{"compound": "hydroxylated m-HfO2(-111) slab with 2.3 singly coordinated and 2.3 bridge-bonded OH groups per nm² of surface", "system": "surface O atom (bonded to 3 Hf, and to Si of the adsorbate; 0.9 Å below the adsorbate-free surface's top heavy atom) beside intact adsorbed SiPh(OMe)3, coverage 0.76 per nm²", "method": "r²SCAN+rVV10", "smallest bonded O–Hf distance [Å]": 2.15, "max. O-Hf bond distance [Å]": 2.36, "r(O_surf–Si_ads) [Å]": 1.92}